DFT results

Q: What does PET-OMat-S+D3(BJ) (machine-learned potential) give for Zr2Sn3S5Se5 (P3m1)?
A: The enthalpy of formation is -0.9 eV atom⁻¹.

Task: estimate the SevenNet-0 (machine-learned potential) result for the (100) face of beta-SbO2 (C2/c) (8.7 Å slab).
Answer: surface energy γ 1.0 J/m^2

Task: estimate the HSEsol result for V substituting for Zr (site 1 of 2) in a sheet of Zr2N2ClBr (1 in 8) (remark: doubtful).
Answer: electron affinity χ 4.7 eV

Task: estimate the DFT-PBEsol result for zinc blende InAs (F-43m).
Answer: B_0 56 GPa
Experimentally, it has a bulk modulus of 59.2 GPa (4-coordinated).

Q: What does WC give for RhCoNiAl3 (Immm)?
A: The electronic DOS in a window of about ±0.4 eV centered on the Fermi energy is 0.509 states/eV per atom, the DOS spin polarization near E_F is 3.88 % and the highest spin magnetic moment among all atomic sites is 0.514 μB.

Q: What does DFT-PBE give for an Ag-for-Hg substitution in HgZnC2O6 (R-3) (substitution level 1/4)?
A: The substitutional energy is 0.7 eV.

Task: estimate the DFT (r2SCAN) result for Se substituting for As (next to 1 Al and 3 Ga) in CuPt-ordered GaAlAs2 (R3m) (1 in 14) (remark: doubtful: it includes the strain energy of another functional's geometry).
Answer: substitutional energy 0.7 eV

Q: What does MACE-MPA-0 (machine-learned potential) give for the (11-20) surface of hexagonal LiO (P63/mmc) (7.9 Å film)?
A: The surface energy γ is 0.9 J/m^2.